Calculations on LaAgPb<sub>2</sub> in P4/nmm (keeping the LaAgSb<sub>2</sub> lattice) with optB88-vdW yield an electronic DOS in a window of about ±0.2 eV centered on the Fermi energy of 0.578 states/eV per atom.